compound  space group  system  functional  remark  substitution energy [eV]
ordered SrSe₀.₈Te₀.₂  I4/m  S replacing Se (S_Se), 1 in 16  PBEsol  -  -0.16
W  Pm-3n  substitutional Ni (Ni_W) (12-fold site), 1 in 32  MS2  doubtful: it includes the strain energy of another functional's geometry  0.43